Simulation summary

We ran ωB97M-V//r²SCAN+rVV10 on the reaction pyrrole → NC4H4* + H* (by N-H scission) on amorphous Al2O3 with 7.2 OH per nm² (1.11 nm² cell) (remark: r2SCAN+rVV10 missed its lab check on barriers; one patch of a glass that a learned potential made; the slab has a lower form) and found that its ΔE_TS (vs. separated reactants) is 0.27 eV.
We ran HSE06-D3(BJ)//r²SCAN+rVV10 on the reaction Mo(CO)6 → Mo(CO)5* + CO at a full inhibitor layer of methanesulfonic acid (bound by MeSO3H + OH* → CH3SO3* + H2O; 3.4 per nm²), less one molecule per cell, on amorphous SiO2 with 4.1 OH/nm² (1.45 nm² cell) (remark: not checked against measurements; one patch of a glass that a learned potential made; the slab has a lower form) and found that its ΔE_TS (vs. separated reactants) is 0.49 eV, its transition-state energy relative to the adsorbed state is 1.45 eV, its ΔE_TS = E_TS(with inhibitor) − E_TS(without inhibitor), best site on each surface is 0.24 eV, its final-state energy with products adsorbed, relative to reactants at infinite separation is 0.44 eV and its reaction energy to the fully separated products, referenced to the separated reactants is 0.71 eV.
When the reaction Si-CH3 + CH3OH → Si-OCH3 + CH4 of one molecule with one Si-CH3 bond in organosilica glass (SiCOH) with Si:CH3 = 3:2 (model composition Si27C18O45H54) (at one 1.83 Å bond picked as typical, with the attacked Si bonded to 3 O and 1 C, and the leaving C to 3 H and 1 Si at angles of 108°, 111° and 113° to the bond) is calculated with r²SCAN on r²SCAN+rVV10 geometries (remark: barely checked against measurements; the glass is a bond-switching model; probably about 0.2 eV too low, to judge by coupled cluster on molecules), the E_TS (vs. free gas + empty glass) is 2.09 eV and the E_TS − E(lowest state of the molecule beside the bond) is 1.84 eV.
When the reaction O-H* + Hf(NEtMe)4 → O-Hf(NEtMe)3* + HNEtMe (Hf(NEtMe)4 = tetrakis(ethylmethylamido)hafnium) at a full inhibitor layer of butylphosphonic acid (bound by BuPO3H2 + OH* → PC4H10O3* + H2O; 3.3 per nm²) on amorphous HfO2 with 6.7 OH/nm² (1.19 nm² cell) is calculated with ωB97M-V//r²SCAN+rVV10 (remark: not checked against measurements; a structure isn't fully relaxed; from a constrained structure, not a true saddle; one patch of a glass that a learned potential made; other bonds change too), the ΔE_TS (vs. separated reactants) is 3.30 eV, the transition-state energy relative to the adsorbed state is 4.21 eV and the ΔE_TS = E_TS(with inhibitor) − E_TS(without inhibitor), best site on each surface is 5.55 eV.
We ran r²SCAN+rVV10 on the reaction Hf(MeCp)2Me(OMe) → Hf(MeCp)2(OMe)* + Me* (Hf(MeCp)2Me(OMe) = methoxo(methyl)bis(methylcyclopentadienyl)hafnium) at a full inhibitor layer of (dimethylamino)trimethylsilane (bound by SiMe3(NMe2) → SiC5H14N* + ½ H2; 1.9 per nm²) on clean Ru(0001) surface (1.57 nm² cell) (remark: not checked against measurements; from a constrained structure, not a true saddle; the inhibitors move aside, over an unknown barrier; the top may be a constrained point on the way into the layer) and found that its ΔE_TS (vs. separated reactants) is 0.52 eV, its transition-state energy relative to the adsorbed state is 1.21 eV and its ΔE_TS = E_TS(with inhibitor) − E_TS(without inhibitor), best site on each surface is 2.23 eV.
We ran rev-vdW-DF2//r²SCAN+rVV10 on the reaction HfCp(NMe2)3 → C11H22HfN3* + H* (by C-H scission; HfCp(NMe2)3 = (cyclopentadienyl)tris(dimethylamido)hafnium) at a full inhibitor layer of isopropanol (bound by iPrOH → C3H7O* + ½ H2; 4.0 per nm²) on bare W(110) (1.48 nm² cell) (remark: not checked against measurements; the top may be a constrained point on the way into the layer) and found that its ΔE_TS (vs. separated reactants) is 1.39 eV, its transition-state energy relative to the adsorbed state is 2.06 eV and its ΔE_TS = E_TS(with inhibitor) − E_TS(without inhibitor), best site on each surface is 4.06 eV.
When the reaction Hf(OtBu)4 → Hf(OtBu)3* + OtBu* (Hf(OtBu)4 = tetrakis(tert-butoxo)hafnium) at a full inhibitor layer of butylphosphonic acid (bound by BuPO3H2 → PC4H10O3* + ½ H2; 5.4 per nm²) on clean Cu(111) surface (1.48 nm² cell) is calculated with r²SCAN+rVV10 (remark: not checked against measurements; a structure isn't fully relaxed; a surface atom is drawn up, over an unknown barrier; from a constrained structure, not a true saddle; its electronic state is in doubt), the ΔE_TS (vs. separated reactants) is 3.92 eV, the transition-state energy relative to the adsorbed state is 4.56 eV and the ΔE_TS = E_TS(with inhibitor) − E_TS(without inhibitor), best site on each surface is 4.96 eV.
We ran optB88-vdW//r²SCAN+rVV10 on the reaction N-H* + MoCl5 → N-MoCl4* + HCl at a full inhibitor layer of methanesulfonic acid (bound by MeSO3H + NH2* → CH3SO3* + NH3; 3.4 per nm²), less one molecule per cell, on amorphous Si3N4 surface with 4.3 NH2 nm⁻² and 4.3 NH nm⁻² (1.16 nm² cell) (remark: not checked against measurements; its edge-sharing tetrahedra may be unusually reactive; one patch of a glass that a learned potential made; the slab has a lower form) and found that its ΔE_TS (vs. separated reactants) is -0.41 eV, its transition-state energy relative to the adsorbed state is 0.77 eV, its ΔE_TS = E_TS(with inhibitor) − E_TS(without inhibitor), best site on each surface is 0.61 eV, its final-state energy with products adsorbed, relative to reactants at infinite separation is -0.78 eV and its reaction energy to the fully separated products, referenced to the separated reactants is 0.31 eV.
When the reaction O-H* + SiMe3(NMe2) → O-SiMe3* + HNMe2 (SiMe3(NMe2) = (dimethylamino)trimethylsilane) on hydroxylated rutile SnO2(110), with 4.7 terminal OH and 4.7 bridging OH per nm² (1.29 nm² cell) is calculated with HSE06-D3(BJ)//r²SCAN+rVV10 (remark: r2SCAN+rVV10 missed its lab check on barriers; a lower path may exist; sensitive to the slab's thickness), the ΔE_TS (vs. separated reactants) is -0.10 eV and the highest energy barrier from a minimum lying on the path itself is 0.84 eV.
When the reaction [C5H7O2]* + CoCp2 → C5H5* + [C5H7O2]Co(C5H5)* (CoCp2 = bis(cyclopentadienyl)cobalt) at a full inhibitor layer of acetylacetone (enol) (bound by Hacac → C5H7O2* + ½ H2; 2.7 per nm²) on clean Co(0001) surface (1.47 nm² cell) is calculated with rev-vdW-DF2//r²SCAN+rVV10 (remark: not checked against measurements; a structure isn't fully relaxed; from a constrained structure, not a true saddle), the ΔE_TS (vs. separated reactants) is 3.14 eV and the transition-state energy relative to the adsorbed state is 3.73 eV.
We ran rev-vdW-DF2//r²SCAN+rVV10 on the reaction [C5H7O2]* + HfCl4 → Cl* + [C5H7O2]HfCl3* at a full inhibitor layer of acetylacetone (enol) (bound by Hacac + OH* → C5H7O2* + H2O; 2.0 per nm²) on amorphous TiO2 with 4.1 OH per nm² (1.46 nm² cell) (remark: not checked against measurements; a higher saddle may lie on the way; one patch of a glass that a learned potential made) and found that its ΔE_TS (vs. separated reactants) is -0.43 eV and its transition-state energy relative to the adsorbed state is 1.17 eV.
When the reaction Ru(cymene)(chd) → C16H21Ru* + H* (by C-H scission; Ru(cymene)(chd) = (1,3-cyclohexadiene)(p-cymene)ruthenium) on Cu2O(100) with 5.6 bridging OH per nm² (a model of copper's native oxide) (1.43 nm² cell) is calculated with optB88-vdW//r²SCAN+rVV10 (remark: r2SCAN+rVV10 missed its lab check on barriers; a lower path may exist), the ΔE_TS (vs. separated reactants) is 0.27 eV.
When the reaction [C5H7O2]* + Ru(tmm)(CO)3 → [C5H7O2]Ru(tmm)(CO)2* + CO (Ru(tmm)(CO)3 = tricarbonyl(trimethylenemethane)ruthenium) at a full inhibitor layer of acetylacetone (enol) (bound by Hacac + OH* → C5H7O2* + H2O; 3.0 per nm²) on hydroxylated monoclinic ZrO2(-111), with 4.5 bridging OH per nm² (1.33 nm² cell) is calculated with ωB97M-V//r²SCAN+rVV10 (remark: not checked against measurements; from a constrained structure, not a true saddle), the ΔE_TS (vs. separated reactants) is 4.58 eV and the transition-state energy relative to the adsorbed state is 5.11 eV.
We ran PBE0-D3(BJ) on r²SCAN+rVV10 geometries on the reaction C=C + H2O → C(OH)-CH of one molecule with one C=C bond in a-C:H with a hydrogen content of 36 at.% (simulation cell C96H54) (at one 1.37 Å bond picked for a low product, with the attacked C bonded to 1 H and 2 C, and the double bond's other C to 3 C at angles of 108° and 127° to the bond) (remark: barely checked against measurements; the glass is a bond-switching model; probably about 0.2 eV too low, to judge by coupled cluster on molecules) and found that its E_TS (vs. free gas + empty glass) is 2.39 eV and its E_TS − E(lowest state of the molecule beside the bond) is 2.71 eV.
We ran rev-vdW-DF2//r²SCAN+rVV10 on the reaction O-H* + Hf(NMe2)4 → O-Hf(NMe2)3* + HNMe2 (Hf(NMe2)4 = tetrakis(dimethylamido)hafnium) at a full inhibitor layer of aniline (bound by aniline + OH* → C6H6N* + H2O; 3.9 per nm²), less one molecule per cell, on amorphous Ta2O5 with 4.7 OH/nm² (1.27 nm² cell) (remark: not checked against measurements; from a constrained structure, not a true saddle; one patch of a glass that a learned potential made; the slab has a lower form; the top may be a constrained point on the way into the layer) and found that its ΔE_TS (vs. separated reactants) is -0.57 eV.
We ran rev-vdW-DF2 on r²SCAN+rVV10 geometries on the reaction Si-H + HF → Si-F + H2 of one molecule with one Si-H bond in amorphous Si46N32C26H28 (SiCN:H, [H] = 21 at.%) (at one 1.49 Å bond picked for a low transition state, with the attacked Si bonded to 1 H, 1 N and 2 C, and the leaving H to 1 Si) (remark: barely checked against measurements; the glass is a bond-switching model; other bonds change too; this glass's gap and easiest reactions may be those of defects; probably about 0.2 eV too low, to judge by coupled cluster on molecules; the highest of 2 saddles; a higher saddle may lie on the way) and found that its E_TS (vs. free gas + empty glass) is 0.34 eV and its E_TS − E(lowest state of the molecule beside the bond) is 0.63 eV.
When the reaction Mo(C6H6)2 → C12H11Mo* + H* (by C-H scission) at a full inhibitor layer of butanethiol (bound by BuSH → C4H9S* + ½ H2; 5.9 per nm²) on clean Mo(110) surface (1.54 nm² cell) is calculated with rev-vdW-DF2//r²SCAN+rVV10 (remark: not checked against measurements; a structure isn't fully relaxed; from a constrained structure, not a true saddle; the inhibitors move aside, over an unknown barrier), the ΔE_TS (vs. separated reactants) is 6.71 eV and the ΔE_TS = E_TS(with inhibitor) − E_TS(without inhibitor), best site on each surface is 9.64 eV.
We ran optB88-vdW//r²SCAN+rVV10 on the reaction O-[C3H9Si]* + HfCl4 → O-HfCl3* + [C3H9Si]Cl at a full inhibitor layer of (dimethylamino)trimethylsilane (bound by SiMe3(NMe2) + H* → SiC3H9* + C2H7N; 2.7 per nm²), less one molecule per cell, on amorphous MoO3 with 4.1 × 10¹⁴ OH/cm² (model of Mo native oxide) (1.46 nm² cell) (remark: not checked against measurements; one patch of a glass that a learned potential made) and found that its ΔE_TS (vs. separated reactants) is 0.45 eV, its transition-state energy relative to the adsorbed state is 1.73 eV, its final-state energy with products adsorbed, relative to reactants at infinite separation is -0.79 eV and its reaction energy to the fully separated products, referenced to the separated reactants is 0.04 eV.
When the reaction [C5H9O2]* + Ru(tmm)(CO)3 → [C5H9O2]Ru(tmm)(CO)2* + CO (Ru(tmm)(CO)3 = tricarbonyl(trimethylenemethane)ruthenium) at a full inhibitor layer of pivalic acid (bound by tBuCOOH → C5H9O2* + ½ H2; 3.9 per nm²) on TiN(100) (clean surface) (1.78 nm² cell) is calculated with optB88-vdW//r²SCAN+rVV10 (remark: not checked against measurements; from a constrained structure, not a true saddle; the reference layer relaxed to a lower form), the ΔE_TS (vs. separated reactants) is 8.59 eV.
We ran rev-vdW-DF2 on r²SCAN+rVV10 geometries on the reaction Zn-O + H2O → Zn-OH + H-O of one molecule with one Zn-O bond in a-InGaZnO4 (at one 2.05 Å bond picked for a low transition state, with the attacked Zn bonded to 4 O, and the leaving O to 2 Ga and 2 Zn at angles of 99°, 113° and 126° to the bond) (remark: barely checked against measurements; a learned potential made the glass; other bonds change too; probably about 0.2 eV too low, to judge by coupled cluster on molecules; the search is unsure in glasses with a metal) and found that its E_TS (vs. free gas + empty glass) is 0.13 eV and its E_TS − E(lowest state of the molecule beside the bond) is 1.11 eV.
We ran rev-vdW-DF2 on r²SCAN+rVV10 geometries on the reaction Si-H + HCl → Si-Cl + H2 of one molecule with one Si-H bond in amorphous Si36N22C28H54 (SiCN:H, [H] = 39 at.%) (mean over 3 typical bonds) (remark: barely checked against measurements; the glass is a bond-switching model; probably about 0.2 eV too low, to judge by coupled cluster on molecules) and found that its E_TS (vs. free gas + empty glass) is 1.00 eV and its E_TS − E(lowest state of the molecule beside the bond) is 1.43 eV.
We ran PBE0-D3(BJ) on r²SCAN+rVV10 geometries on the reaction Si-C + HF → Si-F + H-C of one molecule with one Si-C bond in amorphous SiOCN (hydrogen content 11 at.%, cell composition Si40O40N18C10H14) (at one 1.84 Å bond picked for a low transition state, with the attacked Si bonded to 2 O, 1 N and 1 C, and the leaving C to 4 Si at angles of 96°, 103° and 119° to the bond) (remark: barely checked against measurements; the glass is a bond-switching model; other bonds change too; probably about 0.2 eV too low, to judge by coupled cluster on molecules; the highest of 2 saddles; the H passes by way of another atom; a higher saddle may lie on the way) and found that its E_TS (vs. free gas + empty glass) is 1.00 eV and its E_TS − E(lowest state of the molecule beside the bond) is 1.49 eV.
When the reaction B-C + H2 → B-H + H-C of one molecule with one B-C bond in amorphous SiBCN (hydrogen content 8 at.%, cell composition Si28B24N54C8H10) (at one 1.42 Å bond picked for a low product, with the attacked B bonded to 1 N and 1 C, and the leaving C to 1 B and 2 Si at angles of 117° and 125° to the bond) is calculated with r²SCAN on r²SCAN+rVV10 geometries (remark: barely checked against measurements; the glass is a bond-switching model; other bonds change too; this glass's gap and easiest reactions may be those of defects; probably about 0.2 eV too low, to judge by coupled cluster on molecules; the attacked bond doesn't fully break), the E_TS (vs. free gas + empty glass) is 1.34 eV and the E_TS − E(lowest state of the molecule beside the bond) is 1.42 eV.
When the reaction O-H* + Hf(NMe2)4 → O-Hf(NMe2)3* + HNMe2 (Hf(NMe2)4 = tetrakis(dimethylamido)hafnium) on hydroxyl-covered wurtzite ZnO(0001) (bridging OH coverage 5.6 nm⁻²) (1.08 nm² cell) is calculated with HSE06-D3(BJ)//r²SCAN+rVV10 (remark: r2SCAN+rVV10 missed its lab check on barriers; crowded by its periodic images; the polar slab has an unscreened field), the ΔE_TS (vs. separated reactants) is -3.07 eV.